Task: estimate the RPBE at r²SCAN's lattice result for the (H_i–O_i) defect complex in hexagonal La2O3 (P-3m1) (charge -1, at a 6-fold site of O, C2h symmetry, local vibrational mode: the 2nd highest of 5, an asymmetric O-H-O stretch) (remark: the structure may be metastable in r2SCAN).
Answer: ω_harm (70-site cell, 1 k-point) 1251 1/cm